Simulation summary

GGA-PBE predicts that BaSrZrTiO6 (Pm, No. 6) (remark: doubtful: the cell and its end members may not have kept one structure) has an enthalpy of mixing ΔH_mix from the Amm2 end members BaSrTi2O6 and BaSrZr2O6 of 14.18 meV per atom.